Computed values

r2SCAN meta-GGA predicts that an O atom (of a hydroxyl; neighbours Zn at 1.92 Å (which has 4 O), Zn at 1.93 Å (3 O); H at 0.994 Å; 0.99 Å from the defect) at interstitial H (charge -1; as a hydroxyl; nearest metals Zn at 2.5 Å, Zn at 2.5 Å, Zn at 2.5 Å, Zn at 2.6 Å and Zn at 3.1 Å) in amorphous indium zinc oxide with an atomic In:Zn ratio of 1:5 (remark: not checked against measurements; a learned potential made the glass; it may ionize in a larger cell; metals trap two of the electrons, and in HSE06 such forms are almost never as stable as charge +1; without the cell's charged background, about 0.2 eV higher per unit of positive charge; with the core hole its sign may differ) has an initial-state O 1s binding-energy shift (relative to its element's mean in the defect-free film) of -0.41 eV and an initial-state O 1s binding-energy shift (relative to the same atom without the defect) of -0.71 eV.

r2SCAN+rVV10 predicts that a gain peak (mostly the antisymmetric deformation of CH3 bonded to C) in the infrared difference spectrum (after less before, reacting groups only, field normal to the surface, 20 cm-1 line width) of the step O-HfCl3* + tBuOH → O-HfCl2(OtBu)* + HCl (earlier: HfCl4 binds at O-H and loses Cl as HCl) on SiO2(101) (α-cristobalite, 4.9 single silanols/nm²) (1.6 nm² cell) (remark: not checked against measurements; the product may have lower forms) has an infrared intensity gained (per cell, as that of one line of the same height) of 5.7 km/mol.

PBEsol on r2SCAN+rVV10 geometries gives a wurtzite ZnO (0001) slab model (space group P63mc, 10 cation layers, no substrate) (2×2 cell, with 1 × (O²⁻ added on the positive face and O²⁻ taken off on the negative face) per 36 Å² cell) (remark: not checked against measurements; the relaxation didn't fully converge; unsure, as the film's gap is nearly or fully closed in r2SCAN+rVV10) a surface energy (mean of both faces) of 1.4 J/m2, an energy relative to the bulk wurtzite (P63mc) phase of 163.4 meV per cation, an energy change from the bare film (per pair of charges put on the faces, negative if favorable) of -1.588 eV and a vacuum level at the polarization's positive face minus that at its negative face of -0.02 eV.

r2SCAN+rVV10//rev-vdW-DF2 predicts that an adlayer of acac on Al/Cu-terminated η2-CuAl(001) (axes b < c < a) (1.23 nm² cell, acac: acetylacetonate) (remark: not checked against measurements; the surface itself rearranges; at best metastable in rev-vdW-DF2; the program warned about an electronic state; may be far too high, as forms that rebuild the surface were set aside) has a mean formation energy per adsorbate (4.9 per nm², against CH4(g), H2O(g) and H2(g)) of 5.03 eV.

rev-vdW-DF2 predicts that CHCC on Al-terminated D0₂₃-ZrAl3(110) has a shortest bond from adsorbate C to surface Al of 2.05 Å, a shortest bond from adsorbate C to surface Zr of 2.50 Å, a longest C-C bond length within the adsorbate of 1.37 Å and a C-H bond length within the adsorbate of 1.10 Å.

CCSD(T)//ωB97X-D3(BJ) predicts that F⁻ production by DEA to gas-phase TaF5(AsH3) with TaF4(AsH3) as the neutral fragment (remark: not checked against measurements) has a thermochemical threshold energy at 0 K of 2.86 eV.

transition-state theory on rev-vdW-DF2 on r2SCAN+rVV10 geometries gives one NH3 molecule in vitreous As2Se3 (remark: not checked against measurements; a learned potential made the glass; may hold only below about 10^4 Pa; uncertain by an order of magnitude or more; a real film may be far more permeable; in some cells one of the path's saddles is unconfirmed, so the barrier may be too low, or a lower path may be missing) a log10 of the permeability in mol/(m s Pa) (dilute gas, 25 °C, median over 5 cells) of -20.4.

rev-vdW-DF2 with HSE06 band edges predicts that an As_S center in stibnite (Sb2S3) (on the 4c site with 3 Sb neighbours at a mean 2.72 Å, with the pure elements as reservoirs) (remark: not checked against measurements) has a formation energy with Fermi level in mid gap of 1.14 eV and a most stable charge with Fermi level in mid gap of -1 e.